DFT results

crystal  space group  system  expt.  functional  remark  result
Cu2NiI4  I-42m  -  -  r2SCAN  -  enthalpy of formation -0.33 eV per atom
Pb4SnSTe4  R3m  -  -  PET-OMAD-S (machine-learned potential)  -  C44 41.51 GPa; isotropic Poisson ratio (VRH) 0.289; longitudinal sound velocity vl (polycrystalline) 2.980 km s⁻¹; aggregate shear-wave velocity VS 1.624 km s⁻¹; elastic-constant Debye temperature TD 171.1 K
LiCuP2  C2/m  -  -  PET-MAD-S 1.6 (machine-learned potential)  without LO-TO splitting  top zone-centre optical mode 482 cm⁻¹
Sc3SiC  Pm-3m  -  -  BEEF-vdW  -  enthalpy of formation -0.70 eV per atom
BaZnOTe  P63mc  -  -  evGW0@r2SCAN  -  calculated band gap 3.49 eV
Be2Zn2TeSe3  Pm  +1% biaxial strain in the (100) plane  -  HSE06  -  volume per atom 21.6 A^3/atom
LuInSi2O7  C2  -  -  LDA  -  enthalpy of formation -3.02 eV per atom
BeCuP  F-43m  -  -  PBEsol  without LO-TO splitting  top zone-centre optical mode 396 cm⁻¹
Cu3SeF2  Immm  -  -  PBEsol  -  volume per atom 13.4 A^3/atom
CuGePSe  R3m  on the lattice of CuGePS  -  r2SCAN  -  mean nearest-neighbour distance 2.224 angstrom; ⟨dNN⟩ (Se site, 4-fold coordination) 2.301 angstrom
BaHfV2O8  P-3m1  +1% biaxial strain in the (10-10) plane  -  LDA  -  strain energy 1.057 meV per atom; mean in-plane stress (negative in compression) 1.039 GPa
Pd2CuAl  P4/mmm  -  -  PBEsol  -  in-plane ρ0 × λ (⊥ c) 22.77 10⁻¹⁶ Ω m²; ρλ product along [001] 13.11 10⁻¹⁶ Ω m²
Ti3Co2Ir3  P-62m  -  -  r2SCAN  without LO-TO splitting  top zone-centre optical mode 286 cm⁻¹
PdPt3  I4/mmm  on the lattice of PdCu3  -  EAM (force field)  without LO-TO splitting  top zone-centre optical mode 243 cm⁻¹
Hf6VMoSi4  C2/m  -  -  HSE06  -  calculated band gap 0.00 eV
BeH2  I-42d  -2.4% uniaxial strain along [100]  unstrained BeH2 (amorphous): density 0.65 g/cm³ (298 K)  r2SCAN  -  unit-cell edge length c 6.087 angstrom; crystallographic density Dx 0.774 g/cm³; mean nearest-neighbour distance 1.423 angstrom; minimum distance from H to its nearest neighbors 1.422 angstrom; maximum first-shell H–neighbour separation r_max 1.426 angstrom; average transverse strain 0.134 %
Ti2SiC  P63/mmc  -  -  r2SCAN+SOC  -  volume per atom 12.9 A^3/atom
Cs2KAlCl6  Fm-3m  -  -  WC  -  calculated band gap 4.59 eV
Mg3AgZn2  P4/mmm  -  -  PET-MAD-S 1.6 (machine-learned potential)  without LO-TO splitting  top zone-centre optical mode 253 cm⁻¹
Al3P2As  Pmm2  -  -  r2SCAN50  -  calculated band gap 4.08 eV
LaAl3  Pmmn  -  LaAl3 (P63/mmc): density 4.12 g/cm³ (X-ray density)  r2SCAN  -  lattice parameter a 4.557 angstrom; lattice parameter b 6.267 angstrom; unit-cell edge length c 6.219 angstrom; crystallographic density Dx 4.111 g/cm³; mean nearest-neighbour distance 2.870 angstrom
MgSnP2O8  C2/m  -0.5% biaxial strain in the (100) plane  -  r2SCAN  -  lattice parameter a 7.942 angstrom; lattice parameter b 5.239 angstrom; unit-cell edge length c 6.525 angstrom; crystallographic density Dx 4.074 g/cm³; mean nearest-neighbour distance 1.606 angstrom; minimum distance from Mg to its nearest neighbors 1.965 angstrom
B2 CoSi  -  -  -  rSCAN  -  maximum site-projected spin moment 0.977 μB
Sn2HfGeN4  Cm  -  -  PBEsol  -  electron effective mass 0.49 m₀